gaseous TeI3 (name: tellurium triiodide) was studied in B2GP-PLYP-D3(BJ)//ωB97X-D3(BJ) (remark: not checked against measurements), where its first vertical ionization energy equals 7.84 eV, its adiabatic ionisation potential (AIP) equals 7.24 eV and its adiabatic electron affinity equals 3.72 eV. The reaction O-[C5H13O2Si]* + Mo(NtBu)2(NMe2)2 → O-Mo(NtBu)2(NMe2)* + [C5H13O2Si]NMe2 (Mo(NtBu)2(NMe2)2 = bis(tert-butylimido)bis(dimethylamido)molybdenum) at a full inhibitor layer of trimethoxy(propyl)silane (bound by Si(nPr)(OMe)3 + H* → SiC5H13O2* + CH4O; 2.8 per nm²), less one molecule per cell, on a-SiO2 slab with 4.1 surface OH per nm² (1.45 nm² cell, gas at 10 Pa) was studied in transition-state theory on ωB97M-V//r2SCAN+rVV10 (remark: not checked against measurements; an unconfirmed saddle; one patch of a glass that a learned potential made; the slab has a lower form; with estimated vibrations), where its log10 of the rate constant from the adsorbed state in s⁻¹ at 250 °C equals -10.6. A Ga atom (bonded to 1 H at 1.83 Å and 4 N at 1.98 to 2.03 Å; bonded to the added H; 6.1 Å into the Al0.25Ga0.75N from the interface at the N face (000-1) of GaN) at interstitial H (charge -1; 5.4 Å into the Al0.25Ga0.75N from the interface at the N face (000-1) of GaN) in a stack of pseudomorphic Al0.25Ga0.75N on GaN(0001) was studied in HSE06 (remark: one small model of the interface; the alloy is an ordered stand-in), where its IAO partial charge on Ga in the ground state equals 0.82 e. Within r2SCAN+rVV10, acetylacetone (enol) adsorbed on bare cubic TaN(100), distorted (coverage 0.65 per nm², intact) (remark: the thin slab distorts; the surface is metastable, as it has a lower form; at best metastable, as a reacted form is lower in r2SCAN+rVV10) is found to have an E_def(surface) of 0.84 eV, an adsorbate deformation energy of 3.03 eV, an adsorbate-slab interaction energy, excluding deformation energies of -7.28 eV and a nonlocal dispersion contribution to the adsorption energy of -0.70 eV. the reaction Ti(Cp)* + H* → Ti* + CpH* on Si-terminated TiSi(210) (axes b < c < a) was studied in RPBE//rev-vdW-DF2 (remark: this method puts whole depositions too far uphill), where its reaction energy with each species adsorbed separately equals 2.44 eV. Within DD-PBE0 + transition-state theory with r2SCAN prefactors, interstitial hydrogen in amorphous indium zinc oxide (In:Zn = 1:5) (150-atom sample no. 3) (remark: a learned potential made the glass; the activation energy is too high, to judge by measurements) is found to have a log10 diffusion coefficient (cm²/s) of the defect with charge +1 at T = 100 °C of -16.8, a log10 diffusion coefficient (cm²/s) of the defect with charge +1 at T = 200 °C of -13.4, a log10 diffusion coefficient (cm²/s) of the defect with charge +1 at T = 300 °C of -11.3 and a log10 diffusion coefficient (cm²/s) of the defect with charge +1 at T = 400 °C of -9.9. Within r2SCAN ΔSCF on r2SCAN+rVV10 geometries, a surface Al atom (bonded to 6 Ru and 4 Al, and to Cl and P of the adsorbate; level with the adsorbate-free surface's top heavy atom; one of 2 alike) beside reacted PCl3 (split into P (on Al and Ru) and 3 × Cl (on Al and Ru)) on bare RuAl(110) (coverage 1.00 per nm²) (remark: its lab check passed, but had no case like this; its calibration, in a metal, may not carry over; other products may be lower) is found to have an Al 2p3/2 BE (vs. EF, one-point calibration to experiment) of 72.74 eV. Within HSE06 on r2SCAN geometries, an O atom (bonded to 4 In; 3.11 Å from the defect) at interstitial H (charge +1; as a hydroxyl; nearest metals Zn at 2.2 Å, Ga at 2.5 Å, In at 2.6 Å, In at 2.9 Å and In at 2.9 Å) in amorphous InGaZnO_x (In/Ga/Zn molar ratio 3/1/2) (remark: such values missed their lab check; a learned potential made the glass) is found to have a ¹⁷O C_Q of 1.82 MHz. Within optB88-vdW//rev-vdW-DF2, alpha-niobium hemicarbide [No. 62] (remark: not checked against measurements) is found to have an E_form of -0.53 eV per atom. Measurements on Nb2C (β) find a formation enthalpy of -0.67359 eV/atom (298.15 K). Ca at the Ge position (Ca_Ge) in zinc-blende GeSi (with the pure elements as reservoirs) was studied in HSE06 (remark: not converged with the cell's size; not checked against measurements), where its formation energy with the Fermi level at midgap equals 3.08 eV, its preferred defect charge q with the electron chemical potential at mid-gap equals -1 e, its E_form at the VBM (q = 0) equals 3.28 eV and its E_form at the VBM (q = -1) equals 3.63 eV. Ta(NtBu)(NEt2)3 adsorbed on amorphous Al2O3 with 7.2 OH per nm² (coverage 0.45 per nm², intact) was studied in ωB97M-V//r2SCAN+rVV10 (remark: not checked against measurements; one small patch, and a learned potential made the glass; the surface is metastable, as it has a lower form; at best metastable, as a reacted form is lower in r2SCAN+rVV10), where its E_ads (negative for stable adsorption) equals -1.44 eV. Within PBE0-D3(BJ)/SMD//B3LYP-D4 with no outer waters, the aqueous conversion of [Bi(H3SiO4)(H2O)7]²⁺ (dodecahedral, singlet, ligand bound by 1 O, protonated at O ×3) to [Bi(H3SiO4)(H2O)6]²⁺ (pentagonal bipyramidal, singlet, ligand bound by 1 O, protonated at O ×3) (balanced by liquid water; ligand, in any protonation state: silicate) (remark: not checked against measurements) is found to have a ΔG° at 25 °C of 3.1 kJ/mol. Within PBEsol ΔSCF on r2SCAN+rVV10 geometries, a surface W atom (bonded to 10 W, and to I of the adsorbate; level with the adsorbate-free surface's top heavy atom; one of 3 alike) beside reacted EtI (split into C2H5 (on W) and I (on W)) on clean W(110) (coverage 0.88 per nm²) (remark: its lab check passed, but had no case like this; other products may be lower) is found to have a W 4f7/2 BE (vs. EF, one-point calibration to experiment) of 31.19 eV and a W 4f7/2 relative binding energy (substrate line set to zero) of -0.20 eV. Within PW6B95-D3(BJ)//ωB97X-D3(BJ), an intermediate of the gas-phase ligand exchange InCl3 + BH3 → InHCl2 + BH2Cl (singlet, with both the old and the new bonds) (remark: not checked against measurements) is found to have an enthalpy at 298 K with respect to the infinitely separated reactants of -71.3 kJ/mol. Within r2SCAN, near-interfacial V_O defect containing 2 added H atoms, a-Al2O3 on a-In3GaZn2O8 (2.6 Å into the amorphous In3GaZn2O8 from interface 1) (remark: one site in one model; the passivant doesn't stay bonded at the defect; the defect moves or rebonds away from this site; this method missed its lab check) is found to have an O-H bond length, charge state +4 of 1.039 Å, a harmonic ν(O-H) at charge state +4 of 2279 cm^-1, an anharmonically corrected O-H stretching frequency, q = +4 of 1641 cm^-1, a harmonic O–deuterium stretch wavenumber, q = +4 of 1659 cm^-1 and an anharmonic O-D stretch wavenumber at charge state +4 of 1277 cm^-1. Within LAK on r2SCAN geometries, an H on metal at an O vacancy holding two H (charge 0) in a-InZnO (In:Zn = 2:1) (remark: such values missed their lab check, which had only other elements; a learned potential made the glass; some sites aren't minima in HSE06) is found to have a mean abs(C_Q) for ²H over 4 sites of 0.059 MHz, a ²H C_Q magnitude (min. of 4 sites) of 0.048 MHz, a maximum magnitude of the ²H quadrupolar coupling constant C_Q over 4 sites of 0.078 MHz and a variability (1 SD) in the magnitude of the ²H QCC (C_Q) across 4 sites of 0.014 MHz.